When SiHCl3 adsorbed on Si-terminated CoSi2(111) precovered with 3.4 (EtCp) per nm² (1.49 nm² cell) is calculated with RPBE//rev-vdW-DF2 (remark: the same calculation in rev-vdW-DF2 missed its lab check on clean surfaces; the layer has a lower arrangement that the search missed; the clean surface's cell may differ in width), the change in adsorption energy from the clean surface (positive if weaker) is 0.05 eV.

When CH3O on Ir(211) with 1.6 preadsorbed MeCp ligands per nm² (periodic surface cell of 1.82 square nanometres) is calculated with rev-vdW-DF2 (remark: this method missed its lab check on clean surfaces; the clean surface's cell may differ in width), the change in adsorption energy from the clean surface (positive if weaker) is 0.13 eV.